First-principles data

HSE06 gives Cu2ZnSiTe4 (Pna21) a calculated band gap of 1.49 eV. Measurements on Cu2ZnSiTe4 (tetragonal, I-42m) find a band gap of 1.47 eV.
r2SCAN gives Ba2AgGaO4 (P4/mmm) a ρ<sub>calc</sub> of 6.51 g/cm³, a signed distance to the hull of all other phases (positive above) of 66 meV per atom and a cohesive energy per atom of 4.77 eV/atom.
HSE06 predicts that Pt3SbP5 (P3) has a volume per atom of 16.5 Å³ per atom.
r²SCAN+rVV10 predicts that the (10-17) face of CaMgTe<sub>2</sub> (R-3m) has a surface formation energy of 0.53 J/m^2.
r2SCAN predicts that the (20-21) face of LaIr<sub>2</sub>Al<sub>9</sub> (P6/mmm) has a surface formation energy of 1.22 J/m^2.
r²SCANh gives Ca7CuZn8O16 (Pmn21) a calculated E<sub>g</sub>^dir of 2.19 eV, a ρ<sub>calc</sub> of 5.03 g/cm³ and a signed distance to the hull of all other phases (positive above) of 70 meV per atom.
a search for hops corrected in HSE06 (with a learned potential, which alone relaxed some or all structures) predicts that HfO<sub>2</sub> (Pbca) (ion: Cu, by: interstitial, directions: 1) has a HSE06 migration barrier of interstitial Cu along the lowest-energy path of 1.93 eV.
r2SCAN predicts that Re<sub>5</sub>B<sub>6</sub> (P6<sub>3</sub>/mmc) has a volume per atom of 10.1 Å³ per atom.
HSE06 predicts that Be4TeS3 (Pmn21) has a calculated band gap of 3.84 eV.
r²SCAN+rVV10 gives Cs<sub>6</sub>SbTe<sub>5</sub>O<sub>11</sub>F<sub>7</sub> (P-1) a ΔE<sub>f</sub> of -1.96 eV/atom.
r2SCAN gives the (010) face of Nb<sub>3</sub>V<sub>7</sub>O<sub>20</sub> (Cm) a surface formation energy of 0.76 J/m^2.
r²SCAN+U+rVV10 predicts that Cu₅O₂₃RuV₆Zn (P2₁) has a modulus of elasticity in shear of 39 GPa and an E of 101 GPa.